First-principles data

Task: estimate the r2SCAN result for Fe1 Mn3 Ta4 (space group No. 47).
Answer: nearest neighbours (Ta–Mn) 2.63 Å and nearest neighbours (Ta–Fe) 2.64 Å

Task: estimate the r2SCAN result for AgAl7 (space group R-3m).
Answer: nearest neighbours (Ag–Al) 2.82 Å and nearest neighbours (Al–Al) 2.82 Å

Q: What does r2SCAN give for La3AgGa (space group Cmcm)?
A: The nearest neighbours (La–Ag) is 3.21 Å and the nearest neighbours (La–Ga) is 3.24 Å.

Q: What does r2SCAN give for La2Cu3GaAl4 (space group P-4m2)?
A: The nearest neighbours (Cu–Al) is 2.46 Å, the nearest neighbours (Ga–Al) is 2.57 Å and the nearest neighbours (La–Al) is 3.25 Å.

Task: estimate the r2SCAN+rVV10 result for KTlPbS2 (space group C2/m).
Answer: nearest neighbours (Pb–S) 2.63 Å, nearest neighbours (Tl–S) 2.70 Å and nearest neighbours (K–S) 3.05 Å

Task: estimate the r2SCAN result for Ba2 Ca1 Sr1 (space group No. 47).
Answer: nearest neighbours (Ba–Ba) 4.17 Å and nearest neighbours (Sr–Ca) 4.17 Å

Task: estimate the r2SCAN+U+rVV10 result for HgTiCl3 (space group P-1).
Answer: nearest neighbours (Ti–Cl) 2.38 Å and nearest neighbours (Hg–Hg) 3.53 Å

Q: What does r2SCAN give for La5 Mg24 (space group No. 217)?
A: The nearest neighbours (Mg–Mg) is 2.95 Å and the nearest neighbours (La–Mg) is 3.33 Å.

Task: estimate the r2SCAN result for NaBaRhH6 (space group F-43m).
Answer: nearest neighbours (Rh–H) 1.66 Å, nearest neighbours (Ba–H) 2.76 Å and nearest neighbours (Na–H) 2.76 Å

Task: estimate the r2SCAN result for Y6O5F8 (space group C222).
Answer: nearest neighbours (Y–F) 2.17 Å and nearest neighbours (Y–O) 2.23 Å

Q: What does r2SCAN give for Ge3 La2 Mg1 Ni4 (space group No. 115)?
A: The nearest neighbours (Ni–Ge) is 2.39 Å, the nearest neighbours (Mg–Ni) is 2.50 Å and the nearest neighbours (La–Ni) is 3.18 Å.

Task: estimate the r2SCAN result for Pd4AuS (space group C2/c).
Answer: nearest neighbours (Pd–S) 2.30 Å and nearest neighbours (Pd–Au) 2.76 Å

Q: What does r2SCAN+rVV10 give for Au1 I6 Sn1 Tl2 (space group No. 146)?
A: The nearest neighbours (Au–I) is 2.91 Å, the nearest neighbours (Sn–I) is 3.00 Å and the nearest neighbours (Tl–I) is 3.57 Å.

Task: estimate the r2SCAN result for Pd8 S1 Sb2 (space group No. 12).
Answer: nearest neighbours (Pd–S) 2.35 Å and nearest neighbours (Pd–Sb) 2.61 Å

Task: estimate the r2SCAN result for La3Pt8Bi (space group R3m).
Answer: nearest neighbours (Pt–Pt) 2.72 Å, nearest neighbours (Pt–Bi) 2.95 Å and nearest neighbours (La–Pt) 3.09 Å

Task: estimate the r2SCAN result for Nb6 Sb1 Sn1 (space group No. 200).
Answer: nearest neighbours (Nb–Nb) 2.61 Å, nearest neighbours (Nb–Sb) 2.95 Å and nearest neighbours (Nb–Sn) 2.97 Å

Q: What does r2SCAN+rVV10 give for Al1 Cl4 I3 (space group No. 31)?
A: The nearest neighbours (Al–Cl) is 2.10 Å and the nearest neighbours (I–I) is 2.74 Å.

Task: estimate the r2SCAN+rVV10 result for Cs1 Na1 Se3 V1 (space group No. 63).
Answer: nearest neighbours (V–Se) 2.25 Å, nearest neighbours (Na–Se) 2.81 Å and nearest neighbours (Cs–Se) 3.54 Å

Task: estimate the r2SCAN+rVV10 result for Cr1 K1 P2 S2 Se5 (space group No. 5).
Answer: nearest neighbours (P–S) 2.02 Å, nearest neighbours (P–Se) 2.17 Å, nearest neighbours (Cr–S) 2.44 Å and nearest neighbours (K–S) 3.38 Å

Q: What does r2SCAN give for Pd1 Rh1 Zn6 (space group No. 69)?
A: The nearest neighbours (Zn–Zn) is 2.61 Å, the nearest neighbours (Pd–Zn) is 2.64 Å and the nearest neighbours (Rh–Zn) is 2.64 Å.

Q: What does r2SCAN+rVV10 give for Ba4 Cu1 Rh1 Zn2 (space group No. 187)?
A: The nearest neighbours (Cu–Zn) is 2.58 Å, the nearest neighbours (Rh–Zn) is 2.58 Å, the nearest neighbours (Ba–Rh) is 3.31 Å and the nearest neighbours (Ba–Zn) is 3.31 Å.

Q: What does r2SCAN give for ScTi3Sn2C2 (space group P3m1)?
A: The nearest neighbours (Ti–C) is 2.14 Å, the nearest neighbours (Sc–C) is 2.26 Å and the nearest neighbours (Ti–Sn) is 2.97 Å.

Task: estimate the r2SCAN+U result for Bi4 Cu3 O12 Sr1 (space group No. 204).
Answer: nearest neighbours (Cu–O) 1.98 Å, nearest neighbours (Bi–O) 2.22 Å and nearest neighbours (Sr–O) 2.88 Å

Task: estimate the r2SCAN+rVV10 result for Sc2 Se4 Sr1 (space group No. 63).
Answer: nearest neighbours (Sc–Se) 2.62 Å and nearest neighbours (Sr–Se) 3.01 Å

Task: estimate the r2SCAN+rVV10 result for Hg1 I3 Li1 Sn1 (space group No. 11).
Answer: nearest neighbours (Li–I) 2.82 Å, nearest neighbours (Sn–I) 3.12 Å and nearest neighbours (Li–Hg) 3.27 Å

Task: estimate the r2SCAN result for Co8 Ni1 Y3 (space group No. 166).
Answer: nearest neighbours (Co–Co) 2.32 Å, nearest neighbours (Co–Ni) 2.54 Å and nearest neighbours (Y–Co) 2.90 Å

Task: estimate the r2SCAN+rVV10 result for SnS (tin(II) sulfide) (space group No. 2).
Answer: nearest neighbours (Sn–S) 2.58 Å

Q: What does r2SCAN give for Mg15 Mn1 (space group No. 187)?
A: The nearest neighbours (Mg–Mn) is 3.07 Å and the nearest neighbours (Mg–Mg) is 3.10 Å.

Task: estimate the r2SCAN+rVV10 result for C13H11ClN2O7 (space group No. 2).
Answer: nearest neighbours (C–H) 1.08 Å, nearest neighbours (C–O) 1.22 Å, nearest neighbours (O–N) 1.22 Å, nearest neighbours (C–N) 1.35 Å, nearest neighbours (C–C) 1.38 Å and nearest neighbours (O–Cl) 1.45 Å

Task: estimate the r2SCAN+U result for Ba3 Cr2 La2 O15 Ti3 (space group No. 65).
Answer: nearest neighbours (Ti–O) 1.94 Å, nearest neighbours (Cr–O) 1.95 Å, nearest neighbours (La–O) 2.56 Å and nearest neighbours (Ba–O) 2.81 Å

Task: estimate the r2SCAN result for PdCuAl3 (space group P3m1).
Answer: nearest neighbours (Cu–Al) 2.46 Å and nearest neighbours (Pd–Al) 2.50 Å

Task: estimate the r2SCAN result for Ni2 Sc3 Zr1 (space group No. 26).
Answer: nearest neighbours (Zr–Ni) 2.49 Å and nearest neighbours (Sc–Ni) 2.51 Å